Calculated properties

PET-OMat-S (machine-learned potential) gives La4GeAsSe2 (P2/m) a bulk modulus K of 62 GPa.
r2SCAN gives PbGaLaCa (Amm2) a bulk modulus K of 48 GPa.